Computed values

MoReS2Te2 [Imm2]; r2SCAN; maximum first-shell Re–neighbour separation r_max: 2.353 angstrom